DFT results

1. reaction Ru(CH2CHCHCH2)(PhEt)* + O* → Ru(CH2CHCHCH2)* + cyclo[C(CH2CH3)CH(O)CHCHCHCH]* on Ru(10-15) precovered with 5.9 O per nm², 1.69 nm² cell, PhEt: ethylbenzene: rev-vdW-DF2 (remark: this method missed its lab check on clean surfaces' barriers; the layer rearranges into a higher form than its reference, and a lower one may exist; the search may have missed a lower arrangement of the layer; only an estimate, as no saddle converged) activation energy relative to the separately adsorbed reactants 1.45 eV